[DFT (PBEsol)] CsLiCd3O4 [Cm], v_Cd[0] defect (site 1 of 3), 27-atom cell, from the pure elements: E_form = 4.53 eV
[MACE-MPA-0 (machine-learned potential)] InAlNSb [P3m1], neutral N vacancy, 36-atom cell, from the pure elements: E_form = 0.87 eV
[DFT (PBEsol)] ZrMnGa5 [P4/mmm], neutral Zr-on-Ga antisite (11-fold site), 28-atom cell, from the pure elements: E_form = 0.21 eV
[r2SCAN+D3(BJ)] CsSrF3 [P4/mbm], neutral Sr-on-Cs antisite, 40-atom cell, from the pure elements (remark: doubtful: it includes the strain energy of another functional's geometry): E_form = 1.25 eV